Computed values

[Mg(HSO₄)(H₂O)₅]⁺ in aqueous solution, octahedral, singlet, ligand bound by 1 sulfuryl O, protonated at sulfuryl O; ligand, in any protonation state: sulfate; B3LYP-D4/C-PCM with no outer waters; d(Mg–O_sulfuryl): 2.079 Å; shortest Mg–OH2 bond length: 2.071 Å; longest Mg–OH2 bond length: 2.149 Å